MoCl5 adsorbed on Mo(321) precovered with 5.4 Al per nm², 1.11 nm² cell
functional: rev-vdW-DF2
remark: this method missed its lab check on clean surfaces; it may split as it lands; an adsorbed state may be short-lived; the clean surface was searched harder than the layer
E$_{ads}$ − E$_{ads}$(clean surface), positive if weaker: 2.09 eV

single Mn atom adsorbed on the Rh(111) surface at a biaxial tensile strain of 3%
functional: r2SCAN+rVV10
remark: this method missed its lab check on metal adatoms; the slab's magnetism may be an artefact
ΔE$_{ads}$ from the free atom (negative = exothermic): -3.775 eV

hexagonal La$_{2}$O$_{3}$, Zr$_\text{La}$ center, charge 0, spin 1/2, about Cs symmetry, nucleus: La with 7 O at 2.32 to 2.79 Å, 3.72 Å from the atom with the most spin
functional: DD-PBE0 on HSE06 geometries
remark: hardly checked against measurements for such a metal; this charge is never the stable one; the isotropic part lacks core polarization
¹³⁹La isotropic hyperfine coupling constant: 48.1 MHz
b(¹³⁹La) (A∥ = a$_{iso}$ + 2b): -0.93 MHz

MgZnO$_{2}$ (Pmc21) with 12.5% of the Zn sites occupied by Si (2.6×10²¹ cm⁻³), ordered alloy, periodic array of neutral dopants, at the undoped r2SCAN lattice, site symmetry m, no spin-orbit coupling
functional: DFT-r2SCAN
remark: not checked against measurements; the host is distorted throughout the cell
computed occupied–unoccupied gap of the doped cell on the sampled k-grid: 1.598 eV

amorphous SiO$_{2}$ film with TiN(001) top and bottom electrodes and 1.7 × 10¹⁴ cm⁻² of extra oxygen, Si atom (bonded to 2 O at 1.66 to 1.76 Å, 1 N at 1.93 Å and 1 Ti at 2.56 Å; 2.9 Å from the defect's centre; 2.0 Å into the amorphous SiO2 from the electrode's outer plane) at H on O's site (2.0 Å into the amorphous SiO2 from the electrode's outer plane) in a stack
functional: r2SCAN ΔSCF
remark: atoms' shifts narrowly missed their lab check; one small model of the interface; the frozen core made Si's shifts 12% too large in test molecules
Si 2p binding energy shift with respect to the same atom without the defect: -1.61 eV

the reaction Hf(CH3)2* → Hf(CH3)* + CH3* on Hf/N-terminated HfN(100)
functional: r2SCAN+rVV10//rev-vdW-DF2
remark: this method puts whole depositions too far uphill
Δ$_{r}$E for separately adsorbed species: 0.81 eV

a-InGaZnO (In:Ga:Zn = 4:1:1), O atom (bonded to 1 In, 1 Ga and 2 Zn; 2.53 Å from the defect) at interstitial H (charge -1; as H on metal; nearest metals Ga at 1.6 Å, Zn at 1.8 Å, In at 2.5 Å, Zn at 2.7 Å and Ga at 3.1 Å)
functional: DFT-r2SCAN
remark: such values missed their lab check; a learned potential made the glass; usually not the lowest form at this charge; includes a lasting rearrangement of the glass
C_Q (e²qQ/h) of ¹⁷O: -3.54 MHz
η (EFG): 0.81

V_Ga near the HfO$_{2}$/(0001)-oriented GaN interface, 4.2 Å into the GaN from interface 2, the N face, (000-1), of GaN against HfO2, at a site bonded to 4 N
functional: DFT-HSE06
remark: one site in one model; this method missed its lab check
vertical CTL from q = -2 to q = -3 with respect to the GaN VBM: 2.81 eV
ionic relaxation energy in charge state -3 after a vertical transition from charge state -2: 0.79 eV
vertical CTL from q = -3 to q = -2 with respect to the GaN VBM: 1.38 eV
ionic relaxation energy in charge state -2 after a vertical transition from charge state -3: 0.64 eV
ΔQ (-2/-3): 2.3 amu^½ Å

β-Ga$_{2}$O$_{3}$, K$_\text{Ga}$ center, charge -1, spin 1/2, on the Ga site with 6 O at a mean 2.00 Å, about C1 symmetry, nucleus: Ga with 4 O at 1.81 to 1.91 Å, 1.91 Å from the atom with the most spin
functional: DFT-HSE06
remark: this charge is never the stable one; the isotropic part lacks core polarization
gallium-69 hyperfine parameter along the principal axis of weakest coupling: -67.1 MHz
⁶⁹Ga A-tensor eigenvalue of intermediate magnitude: -70.4 MHz
largest-magnitude principal value of the ⁶⁹Ga hyperfine tensor: -73.2 MHz

bare (111)-oriented palladium surface, O atom (in OH; bonded to H, and to Pd of the surface; accepting an H bond from O) of reacted H2O2 (split into 2 × OH (on Pd)), coverage 0.95 per nm²
functional: PBEsol ΔSCF on r2SCAN+rVV10 geometries
remark: not checked against measurements; other products may be lower
vacuum-referenced O 1s binding-energy shift ΔE$_{b}$ (adsorbate-free work function φ added) from O attached to H and O in gaseous H$_{2}$O$_{2}$: -5.96 eV

AlTiN$_{2}$ (I4$_{1}$/amd), Cd$_\text{N}$ center, an ordered alloy
functional: optB86b-vdW on r2SCAN geometries
remark: not checked against measurements
dissolution energy of Cd with bulk Cd and N$_{2}$ as reference states: 12.25 eV

ZnO, Li$_\text{Zn}$–Li$_\text{i}$, charge 0
functional: DFT-r2SCAN
remark: such values missed their lab check
ΔE$_{B}$(O 1s) relative to the perfect crystal (initial state, mean of 2 atoms 1.7 Å from the defect centre): -0.29 eV
ΔE$_{B}$(O 1s) relative to the perfect crystal (initial state, mean of 2 atoms 2.3 Å from the defect centre): -0.69 eV
initial-state O 1s core-level binding energy shift relative to the pristine crystal for an atom 3.0 Å from the defect center: 0.14 eV
initial-state O 1s core-level binding energy shift relative to the pristine crystal for an atom 3.6 Å from the defect center: 0.06 eV
initial-state O 1s core-level binding energy shift relative to the pristine crystal for an atom 3.7 Å from the defect center: 0.07 eV

V_O with NH added, near the amorphous Al$_{2}$O$_{3}$/amorphous SiO$_{2}$ interface, 1.2 Å into the amorphous Al2O3 from interface 1
functional: TASK
remark: one site in one model; one charge is only metastable; the glass itself may hold the carrier; the passivant doesn't stay bonded at the defect; the defect moves or rebonds away from this site; an unsure charge correction; the same calculation in HSE06 missed its lab check
+6/+4 trap level above the valence band edge of amorphous Al$_{2}$O$_{3}$: -0.61 eV

SiO$_{2}$(101) (α-cristobalite, 4.9 single silanols/nm²), reaction O-SiCl3* + H2O2 → O-SiCl2(OOH)* + HCl (co-reactant's ligand exchange; following O-H* + SiCl4 → O-SiCl3* + HCl; the grafted Si is bonded to one O of the surface), 1.63 nm² cell
functional: r2SCAN+rVV10
lower limit of the transition-state imaginary vibrational frequency: 291 cm^-1

reaction CoCp(CO)2(g) + 2 SiH2Cl2(g) → CoSi2(s) + 5/2 C2H2(g) + 2 CO(g) + 4 HCl(g)
functional: r2SCAN+rVV10//rev-vdW-DF2
remark: this method missed its lab check, putting depositions too far uphill
electronic contribution to the reaction energy: 8.90 eV
Gibbs free energy of reaction at 200 °C and 1 bar partial pressure of each gas: 4.78 eV
Gibbs free energy of reaction at 300 °C and 1 bar partial pressure of each gas: 4.01 eV
Gibbs free energy of reaction at 400 °C and 1 bar partial pressure of each gas: 3.23 eV

Ir(111), with a quarter layer of O in fcc hollows (2×2), C atom (in C3H9AlN; bonded to 3 H and N; one of 3 alike) of reacted AlH3(NMe3) (split into C3H11AlN (on Ir and O) and H (on Ir)), coverage 0.98 per nm²
functional: PBEsol ΔSCF on r2SCAN+rVV10 geometries
remark: its lab check passed, but had no case like this; other products may be lower; the hole is probably overscreened in this small cell
binding energy of the C 1s photoemission line (zero at the Fermi level, calibrated using one measured line): 286.87 eV